CuPt-type In₀.₅Ga₀.₅P (112̄0), 8.0 Å thick layer by PBE+D3(BJ) (remark: doubtful: it includes the strain energy of another functional's geometry) => γ_surf 0.9 J/m^2
Cd2PCl (space group R3m), (11-20) surface, 10.8 Å film by BLYP (remark: doubtful: it includes the strain energy of another functional's geometry) => γ_surf 0.1 J/m^2
V₂WTi (110) (space group Fm3̄m, No. 225), 4.3 Å thick layer by GGA-PBEsol => γ_surf 2.6 J/m^2
Hg₃S₂Se (010) (space group Cm, No. 8), 12.6 Å thick layer by PBE+D3 => γ_surf 0.3 J/m^2
ordered TaW₀.₅Mo₀.₅Si₄ (010) (space group Cmm2, No. 35), 12.0 Å thick layer by GGA-PBEsol => γ_surf 2.4 J/m^2
wurtzite AlSb (101̄0) (space group P6₃mc, No. 186), 7.5 Å thick layer by PET-OMat-S (machine-learned potential) => γ_surf 0.5 J/m^2
ordered Mg₀.₅Zn₀.₅Te (112̄0) (space group P3m1, No. 156), 8.8 Å thick layer by PET-OMat-S (machine-learned potential) => γ_surf 0.2 J/m^2
PdCo₂ (101̄0) (space group P6₃/mmc, No. 194), 10.9 Å thick layer by PET-OMat-S (machine-learned potential) => γ_surf 1.9 J/m^2
RbMnTe₂ (100) (space group I4̄m2, No. 119), 4.3 Å thick layer by PET-OMat-S (machine-learned potential) => γ_surf 0.3 J/m^2
Si₂As₂O (010) (space group Cmc2₁, No. 36), 9.5 Å thick layer by MACE-MPA-0 (machine-learned potential) => γ_surf 0.6 J/m^2
TiTaGe2Si2 (space group F222), (110) surface, 8.5 Å film by PET-OMat-S (machine-learned potential) => γ_surf 2.0 J/m^2
ScAlN2 (space group P3m1), (11-20) surface, 10.0 Å film by PET-MAD-S 1.6 (machine-learned potential) => γ_surf 1.6 J/m^2
NbS₂ (101) (space group P4₂/mnm, No. 136), 8.7 Å thick layer by GGA-PBEsol => γ_surf 0.5 J/m^2
hcp Sr (101̄0) (space group P6₃/mmc, No. 194), 7.2 Å thick layer by r²SCAN+D4 (remark: doubtful: it includes the strain energy of another functional's geometry) => γ_surf 0.4 J/m^2
wurtzite AlN (101̄0), 8.1 Å thick layer by MACE-MPA-0 (machine-learned potential) => γ_surf 2.0 J/m^2
Mo₂Cr (110) (space group I4/mmm, No. 139), 10.9 Å thick layer by WC (remark: doubtful: it includes the strain energy of another functional's geometry) => γ_surf 3.0 J/m^2
B3 ZnO (110), 6.4 Å thick layer by rigid-ion Morse (force field) => γ_surf 1.3 J/m^2
PbSnSTe (112̄0) (space group R3m, No. 160), 6.6 Å thick layer by PET-OMAD-S (machine-learned potential) => γ_surf 0.5 J/m^2
ordered Sn₀.₅Si₀.₅O₂ (100) (space group P4̄2₁m, No. 113), 9.1 Å thick layer by GGA-PBE => γ_surf 0.7 J/m^2
In₃AsSb₂ (112̄0) (space group P3m1, No. 156), 4.5 Å thick layer by SevenNet-0 (machine-learned potential) => γ_surf 0.3 J/m^2
HfNbO₄ (010) (space group Pmmn, No. 59), 3.6 Å thick layer by GGA-PBE => γ_surf 0.7 J/m^2
MnAu₂ (001) (space group I4/mmm, No. 139), 17.2 Å thick layer by GGA-PBEsol => γ_surf 1.6 J/m^2
bcc Cr (001), 5.6 Å thick layer by LDA (remark: doubtful: it includes the strain energy of another functional's geometry) => γ_surf 4.2 J/m^2; vs expt.: Cr (bcc, Im-3m): mean surface energy = 2.2 J/m²
CoNiAl₂ (110) (space group Pmm2, No. 25), 4.3 Å thick layer by GGA-PBE => γ_surf 1.3 J/m^2